Calculated properties

Task: estimate the r2SCAN+rVV10 result for a Br atom (bonded to Zn of the surface; accepting an H bond from S) of reacted HBr (split into Br (on Zn) and H (on S)) on bare zinc-blende ZnS(110) (coverage 0.82 per nm²) (remark: other products may be lower).
Answer: Br–Zn(surf) bond length 2.43 Å, H···acceptor distance of the hydrogen bond accepted from S 2.00 Å and height h above the top non-H atom of the adsorbate-free slab 1.7 Å